amorphous In-Ga-Zn-O (In:Ga:Zn = 1:3:2), Zn atom (neighbours O at 1.96, 2.04, 2.13, 2.19 and 2.29 Å; nearest metal Zn at 2.77 Å; 4.29 Å from the defect) at interstitial H (charge 0; as H on metal; nearest metals Zn at 1.7 Å, Ga at 2.8 Å, Ga at 2.8 Å, Zn at 3.0 Å and Zn at 3.1 Å) / HSE06 on r²SCAN geometries (remark: a learned potential made the glass; the structure isn't a minimum in HSE06; the isotropic part lacks core polarization; this form is never the stable one in HSE06) / ⁶⁷Zn isotropic hyperfine parameter A_iso: -1.3 MHz / smallest-magnitude principal component of the zinc-67 hyperfine interaction: 0.5 MHz / intermediate-magnitude principal component of the zinc-67 hyperfine interaction: -1.9 MHz / largest-magnitude principal component of the zinc-67 hyperfine interaction: -2.4 MHz